DFT results

According to r2SCAN, LiIn2SbO6 in P21, no. 4 has a crystallographic density Dx of 6.35 g/cm^3 and a cohesive energy Ec of 4.43 eV per atom.
According to r2SCAN+rVV10, PtBr2 (platinum dibromide) in C2/c, no. 15 has a crystallographic density Dx of 7.24 g/cm^3 and a cohesive energy Ec of 3.26 eV per atom. Experimentally, PtBr2 (phase not stated) has a density of 6.65 g/cm³ (298 K) and a cohesive energy of 2.96 eV per atom (heats of formation).
At the r2SCAN+U+rVV10 level, Fe2OBr4 in C2/m, no. 12 shows a crystallographic density Dx of 3.51 g/cm^3.
According to r2SCAN+rVV10, CaY2Se4 in Cmmm has a crystallographic density Dx of 4.67 g/cm^3 and a cohesive energy Ec of 5.22 eV per atom. When CaY2Se4 (Yb3Se4 type) is measured, the density is 4.47 g/cm³ (X-ray).
At the r2SCAN level, EuTiTaO6 in Cm, no. 8 shows a crystallographic density Dx of 6.65 g/cm^3, an energy relative to the most stable decomposition products of 18 meV/atom and a cohesive energy Ec of 6.81 eV per atom.
At the vdW-DF3-opt2 level, LiCdCl3 in R-3m shows a crystallographic density Dx of 3.01 g/cm^3 and an energy relative to the most stable decomposition products of 149 meV/atom.
According to r2SCAN+U, Cs2CoF5 in P4/mmm, no. 123 has a crystallographic density Dx of 4.05 g/cm^3 and an energy relative to the most stable decomposition products of -19 meV/atom.
At the r2SCAN level, PdHgSn in F-43m, no. 216 shows a crystallographic density Dx of 10.63 g/cm^3, a cohesive energy Ec of 2.82 eV per atom and an electronic density of states at the Fermi level N(EF) of 0.443 per eV per atom.